Calculated properties

Si(100)-(2×1), with one F on each dimer atom, etch step F2(g) → F (on a further Si and a further Si) + F (on a further Si), with the surface's Si-Si parted (the first reaction of F2 near the Si-Si back bond of (*Si)SiF3; once the site has reacted with 2 F2; Ge in place of one of the site's Si neighbours), 1.18 nm² cell by rev-vdW-DF2//r2SCAN+rVV10 (remark: r2SCAN+rVV10 missed its lab check on barriers; a ligand bridges two atoms, which the equation doesn't show; another bond may react more easily; the saddle may be that of another motion) => reverse barrier 5.52 eV
wurtzite AlN in P63mc, As on N's site, charge +1, 1 unpaired electron, no free-carrier scattering, 1e20 defects/cm³ by PBEsol (partly with r2SCAN force constants) + T-matrix and Boltzmann transport (remark: the same calculation in r2SCAN missed its lab check on dopants that give free carriers; the defect's scattering is probably a little low; leaves out scattering by the defect's spin or reorientation; from a small supercell, whose images affect the defect strongly; sensitive to a small gap between the defect's levels) => lattice thermal conductivity at 300 K (perpendicular to c) 82.5 W/(m K), lattice thermal conductivity at 300 K (along c) 85.3 W/(m K)
HfZrO4 in Pc, Al on Hf's site next to interstitial H, polar orthorhombic phase, Hf and Zr in alternate (001) planes, charge 0, atom: Al with 6 O at 1.87 to 2.03 Å, part of the defect by HSE06 ΔSCF on r2SCAN geometries (remark: such values missed their lab check, which had only other elements) => core-level Al 2p binding-energy shift (relative to Al on Hf's site at charge -1) -0.01 eV
bixbyite Sc2O3, interstitial silicon (Si_{i}) by r2SCAN with HSE06 band edges (remark: a lower state may be missing; a charge may not be stable; the host's gap may be too narrow) => transition level above valence band (0/-1) 4.78 eV, transition level below conduction band (0/-1) 0.91 eV, transition level above valence band (-1/-2) 4.84 eV, transition level below conduction band (-1/-2) 0.85 eV
anatase TiO2, aluminum substituting for titanium paired with fluorine substituting for oxygen (Al_{Ti}–F_{O}), defect charge of 0 by r2SCAN (remark: such values missed their lab check, which had only other elements) => initial-state Ti 2p binding-energy shift from the perfect crystal (one atom 2.6 Å from the defect's centre) 0.00 eV, initial-state Ti 2p binding-energy shift from the perfect crystal (one atom 3.0 Å from the defect's centre) -0.02 eV, initial-state Ti 2p binding-energy shift from the perfect crystal (mean over 2 atoms 3.2 Å from the defect's centre) -0.06 eV, initial-state Ti 2p binding-energy shift from the perfect crystal (one atom 3.5 Å from the defect's centre) 0.05 eV, initial-state Ti 2p binding-energy shift from the perfect crystal (one atom 5.3 Å from the defect's centre) 0.17 eV
bare Ru(0001), tetraisopropoxohafnium adsorbed on a full inhibitor layer of aniline (bound by aniline → C6H6N* + ½ H2; 1.9 per nm²), 1.57 nm² cell, gas at 10 Pa by transition-state theory on rev-vdW-DF2//r2SCAN+rVV10 (remark: not checked against measurements; with estimated vibrations) => log10 of the equilibrium fractional coverage by the intact molecule, ignoring reactions (250 °C) -1.0
elementary step *WO((CH3)3CN) → *WO + *(CH3)3CN on the (110) surface of tungsten by RPBE//rev-vdW-DF2 (remark: an earlier saddle may be higher) => activation barrier from the adsorbed reactant 1.19 eV
β-Si3N4(0001) with NH2 and NH coverages of 6.0 and 6.0 nm⁻², band of the rock of NH2 bonded to Si (the higher in wavenumber of 2 such; 5 modes per cell) at the reacting site after the step N-MoF5* + N2H4 → N-MoF4(NHNH2)* + HF (earlier: MoF6 binds at N-H and loses F as HF; one surface proton had also moved), in-plane cell area of 1.5 nm² by PBEsol (remark: not checked against measurements; the product may have lower forms; less sure, as it couples to atoms that were held; rough, from few k-points) => infrared intensity (per cell, summed over both in-plane directions) 400 km/mol
H⁺ release from [Co(NH3)3(H2O)3]³⁺ to form [Co(NH3)3(OH)(H2O)2]²⁺ in aqueous solution by DLPNO-CCSD(T)/CBS//B3LYP-D4 plus ωB97M-V/SMD solvation with no outer waters and a literature proton hydration energy (remark: the same calculation in ωB97M-V/SMD missed its lab check; the method's mean absolute error on like measurements is 4.4 log units; a species may have a lower form) => pKa at 25 °C -0.5
Mo in Im-3m, No. 229, freestanding 1.34-nm-thick (110)-oriented thin film, 6-layer slab at 300 K, current in the [1-1-1] direction by PBEsol + non-self-consistent spin-orbit coupling on rescaled r2SCAN geometries (remark: not checked against measurements) => ballistic conductance per width 24.2 G₀/nm, ballistic conductance per cross-sectional area 1.41 ×10¹⁵ S/m², ratio to the bulk's ballistic conductance per area 1.10, ratio to the bulk's conductivity (at the same constant relaxation time) 0.900
epsilon-CoSi, palladium substituting for cobalt (Pd_{Co}) by PBEsol (remark: not checked against measurements) => change in formation energy at a hydrostatic volume change of -1.5% 140 meV, change in formation energy at a hydrostatic volume change of +1.5% -134 meV, change in formation energy at -2% biaxial strain in the (001) plane 239 meV, change in formation energy at +2% biaxial strain in the (001) plane -206 meV, change in formation energy at -1% strain under uniaxial stress along [100] 41 meV, change in formation energy at +1% strain under uniaxial stress along [100] -39 meV
an isolated pair of neutral Zr and Te atoms, lowest electronic state found, head-on collision, by centre-of-mass energy by scalar-relativistic MP2 (remark: not checked against measurements) => distance of closest approach (at 1 eV) 1.962 Å, distance of closest approach (at 3 eV) 1.902 Å, distance of closest approach (at 10 eV) 1.760 Å, distance of closest approach (at 30 eV) 1.543 Å, distance of closest approach (at 100 eV) 1.237 Å, distance of closest approach (at 300 eV) 0.957 Å